The (001) surface of NiAsSe (space group P213) (8.8 Å film) was studied in GGA-PBE, where its density of states within about 0.2 eV of the Fermi energy equals 0.477 states/eV per atom.